Simulation summary

ZrFePdSi2 in I-4m2, tetragonal by GGA-PBE (remark: without LO-TO splitting) -> top optical phonon 506 cm⁻¹
ordered Cd0.8Hg0.2Te in R3m, rhombohedral by Stillinger-Weber (force field) (remark: without LO-TO splitting) -> top optical phonon 203 cm⁻¹
TiW6 in C2/m by EAM (force field) (remark: without LO-TO splitting) -> top optical phonon 298 cm⁻¹
Y2ScAlO6 in R-3, rhombohedral by MACE-MPA-0 (machine-learned potential) (remark: without LO-TO splitting) -> top optical phonon 679 cm⁻¹
AuAg6 in R-3, rhombohedral by EAM (force field) (remark: without LO-TO splitting) -> top optical phonon 164 cm⁻¹
TiNiSi4 in R-3m by PET-OMat-S (machine-learned potential) (remark: without LO-TO splitting) -> top optical phonon 390 cm⁻¹
Zr4CoAu in I422, tetragonal by EAM (force field) (remark: without LO-TO splitting) -> top optical phonon 227 cm⁻¹
TaVP2 in Imm2, orthorhombic by GGA-PBE (remark: without LO-TO splitting) -> top optical phonon 401 cm⁻¹
SnSi2CGe2 in Imm2 by LDA (remark: without LO-TO splitting) -> top optical phonon 793 cm⁻¹
InGaAlAs3 in P3m1 by SevenNet-0 (machine-learned potential) (remark: without LO-TO splitting) -> top optical phonon 303 cm⁻¹
Pb6S5Se in C2/m, monoclinic by PET-OMat-S (machine-learned potential) (remark: without LO-TO splitting) -> top optical phonon 213 cm⁻¹
TiMoP2 in Imm2, orthorhombic by SevenNet-l3i5 (machine-learned potential) (remark: without LO-TO splitting) -> top optical phonon 375 cm⁻¹
BaRh2AsP in I4mm by PET-MAD-S 1.6 (machine-learned potential) (remark: without LO-TO splitting) -> top optical phonon 331 cm⁻¹
RuFe2Pd in P4/mmm, tetragonal by MACE-MPA-0 (machine-learned potential) (remark: not the ground state; without LO-TO splitting) -> top optical phonon 210 cm⁻¹
CuCrF4 in Cmmm, orthorhombic by GGA-PBEsol (remark: without LO-TO splitting) -> top optical phonon 510 cm⁻¹
TaNbN2 in P-6m2 by GGA-PBEsol (remark: without LO-TO splitting) -> top optical phonon 665 cm⁻¹